First-principles data

* native oxide of molybdenum, modeled as amorphous MoO3 with 4.1 OH per nm², reaction O-[C4H12NSi]* + Ru(EtCp)2 → O-Ru(EtCp)* + [C4H12NSi]EtCp (Ru(EtCp)2 = bis(ethylcyclopentadienyl)ruthenium) at a full inhibitor layer of bis(dimethylamino)dimethylsilane (bound by SiMe2(NMe2)2 + H* → SiC4H12N* + C2H7N; 2.0 per nm²), less one molecule per cell,, in-plane cell area 1.46 nm²: r²SCAN+rVV10 (remark: not checked against measurements; one patch of a glass that a learned potential made) reaction energy (from the separated reactants to the adsorbed products) 1.59 eV, reaction energy (from the separated reactants to the separated products) 2.78 eV
* OH-terminated amorphous SiO2 (4.1 OH nm⁻²), reaction O-[C3H9Si]* + Y(MeCp)3 → O-Y(MeCp)2* + [C3H9Si]MeCp (Y(MeCp)3 = tris(methylcyclopentadienyl)yttrium) at a full inhibitor layer of (dimethylamino)trimethylsilane (bound by SiMe3(NMe2) + H* → SiC3H9* + C2H7N; 2.8 per nm²), in-plane cell area 1.45 nm²: optB88-vdW//r²SCAN+rVV10 (remark: not checked against measurements; one patch of a glass that a learned potential made; the slab has a lower form) reaction energy (from the separated reactants to the separated products) 0.60 eV